Calculated properties

formula & case & method & result \\
\hline
P21/c HfO2 with 6.25% of the cations replaced by Ba and 12.5% by Nb & stress-free, one quasi-random Hf26Nb4Ba2O64 cell & r2SCAN+rVV10 & mean BEC of Nb 6.07 e; mean BEC of Hf 5.23 e; mean BEC of Ba 2.91 e; mean BEC of O -2.59 e \\
P21/c ZrO2 with 6.25% of the cations replaced by Sr and 12.5% by Nb & stress-free, one quasi-random Zr26Nb4Sr2O64 cell & r2SCAN+rVV10 & mean BEC of Nb 6.16 e; mean BEC of Zr 5.36 e; mean BEC of Sr 2.64 e; mean BEC of O -2.64 e \\